DFT results

Calculations on tetragonal AgZn2InTe4 (space group I-42m) with r2SCAN+rVV10 yield a cell volume per atom of 30.8 Å^3/atom. Calculations on monoclinic BiAl(BO3)2 (space group C2) with hybrid DFT (HSE06) yield a net spin moment of 0.00 μ_B/atom. Calculations on rhombohedral CuSi15N32 (space group R-3) with DFT (r2SCAN) yield a cell volume per atom of 7.4 Å^3/atom. With the study of doping limits (r2SCAN, against HSE06's band edges), we obtain for monoclinic Tl2Au2P2Se6 (space group C2/m) an n-type doping limit below the CBM of 0.782 eV. Calculations on Fe4GaAl3 (space group P4/mmm) with DFT (r2SCAN) yield a maximum atomic magnetic moment μ_max of 2.54 μ_B, a saturation magnetic polarisation Js of 0.00 T, an abs((N_↑ − N_↓)/(N_↑ + N_↓)) at EF of 0.00 % and an energy change from FM to the most stable non-FM ordering of -121 meV per magnetic atom. Calculations on tetragonal ordered CdTe0.2Se0.8 (space group I-4m2) with r2SCAN+rVV10 yield a bulk modulus B0 of 52 GPa. Calculations on tetragonal Mn6Ga2N (space group P4/mmm) with DFT (r2SCAN) yield a bulk modulus B0 of 87 GPa. Calculations on VBe7Sn8Sb16 (space group P1) with DFT (r2SCAN) yield a net spin moment of 0.00 μ_B/atom. With r2SCAN+rVV10, we obtain for cubic CuSn2 (space group Fm-3m) a cell volume per atom of 21.8 Å^3/atom. Calculations on Li2Pb2S3 (space group C2/m) with hybrid DFT (HSE06) yield a theoretical smallest direct band-gap energy Eg,dir of 1.72 eV. With the study of adsorption in BEEF-vdW (on RPBE's structures), we obtain for cubic MgAg8Cd3In4 (110) (space group Pm-3m) a σ(E_ads) of COOH from the BEEF-vdW ensemble of 0.27 eV, a spread of the binding energy difference between adsorbed COOH and HCOO across the BEEF-vdW ensemble of 0.19 eV and a σ(E_ads) of HCOO from the BEEF-vdW ensemble of 0.31 eV. Calculations on monoclinic Ba5SrIr4O18 (space group C2) with DFT (r2SCAN) yield an E_f of -1.90 eV atom⁻¹. With DFT (r2SCAN), we obtain for orthorhombic Sr3SnO4 (space group Pmn21) a net spin moment of 0.00 μ_B/atom. With DFT (r2SCAN), we obtain for Y3In5 (space group Cmcm) an equilibrium crystal shape (ECS) elongation of 1.01, a Wulff shape flatness of 1.093, a ⟨γ⟩_Wulff of 0.95 J/m2, a 5 nm particle formation energy of -0.426 eV atom⁻¹ and a degree of sphericity of the equilibrium crystal habit of 0.96. With r2SCAN+rVV10, we obtain for monoclinic Zn2GaBi5 (130) (space group Cm) a surface energy γ of 0.47 J/m2. With r2SCAN+U, we obtain for orthorhombic UTa2O7 (space group Imma) (remark: the crystal is unstable) an energy required to liberate one O2 molecule of 5.74 eV per molecule.